Zr₂Nb₂Fe₄AsP₃ (Pm, no. 6)
functional: DFT-r2SCAN
mean bond length at the P site for 9-fold coordination: 2.493 Å
mean bond length at the As site for 9-fold coordination: 2.548 Å